Mg2CdPbF8 (I4/mmm); GGA-PBEsol (remark: doubtful: the cell and its end members may not have kept one structure); energy of mixing from MgCdF4 and MgPbF4 in the P4/mmm structure: 11.72 meV/atom